Zr2CaBaO6 (Cmcm, no. 63) / rigid-ion Morse (force field) / min. optical phonon freq. at Γ (imag. as negative): 67.10 cm^-1
Ni2PdRu2Si10 (R3m, no. 160) / SCAN (remark: doubtful: it includes the strain energy of another functional's geometry) / formation enthalpy: -0.33 eV per atom